Simulation summary

At the vdW-DF-cx level, LaZrNO2 in I212121 shows an E_form of -3.1 eV atom⁻¹. At the LDA level, Au₅Pt in #65 ((100) in-plane biaxial strain of -3.6%, no out-of-plane cell relaxation) shows a near-Fermi-level density of states (DOS, window half-width ≈ 0.2 eV) of 0.297 states/eV per atom. At the r²SCAN level, ordered Cd₀.₈Hg₀.₂Te in #44 shows a V/N of 35 Å³ per atom. At the SevenNet-l3i5 (machine-learned potential) level, AsBa₄O₁₄Sb₃ in #12 (remark: doubtful: the cell and its end members may not have kept one structure) shows a formation energy referenced to the Imma phases of Ba₂Sb₂O₇ and Ba₂As₂O₇ of -6.543 meV atom⁻¹. At the r²SCAN level, TaNbGe in Fmmm (on the lattice of TaNbSi) shows a near-Fermi-level density of states (DOS, window half-width ≈ 0.2 eV) of 0.626 states/eV per atom. At the PET-OMat-S (machine-learned potential) level, AlCuNi₂ in #123 (remark: without LO-TO splitting) shows a highest-frequency Γ mode without LO–TO splitting of 320 cm^-1. According to BEEF-vdW, FeIr₇ in #225 (pressure: 20 GPa) (remark: not the ground state) has a V/N of 14 Å³ per atom. At the HSE level, GaGeKS₄ in #82 (remark: without LO-TO splitting) shows a highest-frequency Γ mode without LO–TO splitting of 398 cm^-1. At the GGA-PBEsol level, AgAsCu₂Te₄ in #121 (remark: without LO-TO splitting) shows a highest-frequency Γ mode without LO–TO splitting of 193 cm^-1. At the r²SCAN+D3(BJ) level, BF₄H₃O in #2 (pressure: 6 GPa) (remark: without LO-TO splitting) shows a highest-frequency Γ mode without LO–TO splitting of 3305 cm^-1. At the r²SCAN level, C₆HfSn₂Ti₃ in #156 shows a V/N of 15 Å³ per atom. According to GGA-PBEsol, Ag₃Ti in #194 ((0001) in-plane biaxial strain of +2%, no out-of-plane cell relaxation) has a near-Fermi-level density of states (DOS, window half-width ≈ 0.2 eV) of 1.040 states/eV per atom, a spin polarization near the Fermi level of 25.08 %, a highest spin moment of any atom of 0.762 Bohr magnetons, a total energy per atom referenced to zero strain of 10.46 meV atom⁻¹ and a mean in-plane normal stress in the tension-positive convention of 4.800 GPa.